Q: What does DFT-r2SCAN give for monoclinic Sc₄CTe₂S in P2/m, No. 10?
A: The mean interband ε2 from 800 to 2500 nm is 12.

Task: estimate the DFT-r2SCAN result for orthorhombic SrGe₅ in Imma, No. 74.
Answer: mean interband ε2 from 800 to 2500 nm 25

Q: What does DFT-r2SCAN give for orthorhombic LaIrGe₂ in Cmcm, No. 63?
A: The mean interband ε2 from 800 to 2500 nm is 24.

Task: estimate the DFT-r2SCAN result for orthorhombic Rh₅Al₂As in Pbam, No. 55.
Answer: mean interband ε2 from 800 to 2500 nm 36

Task: estimate the DFT-r2SCAN result for monoclinic Ca₃AuSi₃ in C2/m, No. 12.
Answer: mean interband ε2 from 800 to 2500 nm 11

Q: What does DFT-r2SCAN give for monoclinic Pd₂PtAu₆ in C2/m, No. 12?
A: The mean interband ε2 from 800 to 2500 nm is 30.

Q: What does DFT-r2SCAN give for tetragonal Zr₂TiZnC in P4/mmm, No. 123?
A: The mean interband ε2 from 800 to 2500 nm is 21.

Task: estimate the DFT-r2SCAN result for monoclinic Mg₂Ag₅Au₅ in C2/m, No. 12.
Answer: mean interband ε2 from 800 to 2500 nm 39